According to r2SCAN meta-GGA, BeCd2S2Se (Imm2) has a me* of 0.19 m₀. According to PBEsol+SOC, YRhPdZn (F-43m) has a density of states within about 0.2 eV of the Fermi energy of 0.527 states/eV per atom and a Fermi-surface average of vF of 4.204 10⁵ m/s. According to DFT (PBEsol), Cu2B2Te3S (C2) has an orientationally averaged effective hole mass (harmonic average) of 0.214 m₀. At the HSE06+D3 level, Hf2TiS6 (P-3m1) (under biaxial strain of +2% in the (0001) plane, other dimensions fixed) shows a computed VBM–CBM gap of 1.39 eV. At the MACE-MPA-0 (machine-learned potential) level, Ta2CoAl3 (R-3m) shows a volume per atom of 14.8 Å³ per atom. At the DFT (PBEsol) level, AgNb3O8 (C2/c) shows an orientationally averaged effective hole mass (harmonic average) of 2.148 m₀, a modulus of rigidity (Hill average) of 43.00 GPa, an aggregate Young's modulus Y (VRH) of 116.0 GPa, a Poisson's ratio from the Hill-averaged bulk and shear moduli of 0.349 and a polycrystalline longitudinal sound velocity of 5.665 km/s. At the r2SCAN meta-GGA level, Au3SnBiSb (Cmcm) shows a formation energy of -0.02 eV per atom. At the DFT (PBEsol) level, SrYScTe4 (P2/m) (under biaxial strain of +2.4% in the (001) plane, other dimensions fixed) shows a strain energy of 10.12 meV per atom and a mean in-plane normal stress in the tension-positive convention of 1.863 GPa. At the PET-OMAD-S (machine-learned potential) level, LiLaPtSn (F-43m) (remark: without LO-TO splitting) shows an ω_max(Γ) of 271 cm-1. At the DFT (PBEsol) level, CsRbPtH2 (R3m) shows a static dielectric constant of 6.2. According to PET-OMAD-S (machine-learned potential), InMgBi (F-43m) (at 3 GPa) has a lowest q = 0 optical phonon frequency ν_opt (minus sign if imaginary) of 103.8 cm-1. At the HSE06 hybrid DFT level, ScInZnSe3 (Cmcm) shows a computed VBM–CBM gap of 1.84 eV. At the SevenNet-0 (machine-learned potential) level, Y3Zn2Si (P4/mmm) shows a volume per atom of 22.5 Å³ per atom. At the HISS level, Ag2MnGeS4 (I-4) shows a magnetic moment of 0.00 μB/atom. According to mBEEF, La2O2ClI (P4mm) (remark: doubtful: it relaxed to a cell whose proportions differ from the given one's by over 8%) has a volume per atom of 24.7 Å³ per atom. According to MACE-MPA-0 (machine-learned potential), zinc blende BeS (-2% isotropic strain within the (111) plane) has a volume per atom of 14.0 Å³ per atom.